Task: estimate the r²SCAN+rVV10 result for a short-circuited RuO₂(100)/Hf₀.₅Zr₀.₅O₂(001)/RuO₂(100) capacitor with a polar Pca2_1 film and O-terminated electrodes (8 cation planes thick, ordered alloy, rutile RuO2 strained to fit the film, abrupt single-domain model, polarization counted from cubic fluorite, with 1/2 N added for each outermost cation at its top interface, polarized away from the top interface) (remark: not checked against measurements; sensitive to spin).
Answer: D at the film center 35.3 μC/cm²

Task: estimate the LAK ΔSCF on r²SCAN geometries result for an added O atom (bonded to 1 Al at 1.84 Å and 4 Ti at 2.03 to 2.08 Å; 4.0 Å into the electrode from the electrode's outer plane) at interstitial O (4.0 Å into the electrode from the electrode's outer plane) in a stack of amorphous HfO2 between Ti3AlC(001) electrodes (remark: atoms' shifts narrowly missed their lab check; one small model of the interface; the stack's own moments are left out; the shift's zero is unsure by a few tenths of an eV; includes this model's interface dipole).
Answer: O 1s binding energy minus its average over sites 3 to 5.5 Å from the metal in amorphous HfO₂ without the defect 0.08 eV